Si(001)-(2×1):H at an in-plane strain of +1.5%, reaction PH3(g) + H* → PH2* + H2(g) (exchange with a surface group; the two bonds swap partners) at a surface Si atom, surface supercell of 2.44 nm² by transition-state theory on HSE06-D3(BJ)//r²SCAN+rVV10 (remark: not checked against measurements) -> log10 r (r in s⁻¹ per free site), from the gas phase at 1 Torr and 400 °C -10.9, log10 r (r in s⁻¹ per free site), from the gas phase at 1 Torr and 600 °C -7.7, log10 r (r in s⁻¹ per free site), from the gas phase at 1 Torr and 800 °C -5.6, log10 r (r in s⁻¹ per free site), from the gas phase at 1 Torr and 1000 °C -4.1, base-10 logarithm of the rate constant (s⁻¹) at 400 °C, with the adsorbed state as the initial state -3.6, base-10 logarithm of the rate constant (s⁻¹) at 600 °C, with the adsorbed state as the initial state 0.0
amorphous SiO2 with 4.1 OH per nm², etch step (*O)SiF3 + CH2F2(g) → *OCH2F + SiF4(g) (CH2F2 breaking the last Si-O back bond; once the site has reacted with 2 HF), at the Si that starts bonded to F at 1.56, F at 1.57, F at 1.57 and O at 1.60 Å, whose 1.60 Å bond breaks, 1.45 nm² cell by transition-state theory on RPBE//r²SCAN+rVV10 (remark: r2SCAN+rVV10 missed its lab check on barriers; one patch of a glass that a learned potential made; one site of one small amorphous model; the surface is metastable, as it has a lower form) -> log₁₀ of the barrier-crossing rate (s⁻¹ per free site) from the gas phase at 25 °C and 1 Torr -40.3, log₁₀ of the barrier-crossing rate (s⁻¹ per free site) from the gas phase at 250 °C and 1 Torr -22.5, log₁₀ of the barrier-crossing rate (s⁻¹ per free site) from the gas phase at 600 °C and 1 Torr -12.8